Computed values

Formula & Space group & Theory & Frequency of the lowest Γ-point optical mode (negative values denote imaginary frequencies) [1/cm] \\
\hline
Pt2CuAu & #139 & PET-OMAD-S (machine-learned potential) & 93.08 \\
Zn2GaPN4 & I-4 & optPBE-vdW & 167.4 \\